At the harmonic transition-state theory on optB88-vdW//rev-vdW-DF2 level, conversion of the ring species cyclo[CH$_{2}$CH$_{2}$CH$_{2}$CH$_{2}$CH$_{2}$CH$_{2}$CH$_{2}$CH]* to cyclo[CH$_{2}$CH$_{2}$CH$_{2}$CH$_{2}$CH$_{2}$CH$_{2}$CHCH]* with release of H* onto Ir(100) (remark: the same calculation in rev-vdW-DF2 missed its lab check on barriers) shows a lg(k$_{fwd}$/s⁻¹) at 200 °C of 11.0, a lg(k$_{fwd}$/s⁻¹) at 300 °C of 11.3, a lg(k$_{fwd}$/s⁻¹) at 400 °C of 11.5 and a log10(k$_{rev}$/s⁻¹) at 300 °C, per site at unit coverages of 4.8.

At the r²SCAN+rVV10 level, the band of the In-Cl stretch of Cl bonded to In (one mode per cell) at the reacting site after the step HfCl4 → HfCl3* + Cl* on clean InAs(110) slab (1.6 nm² cell) (remark: noisy force constants; the product may have lower forms) shows a bond-parallel Cartesian force constant k$_{∥}$ between the two bonded atoms of 9.1 eV/Å².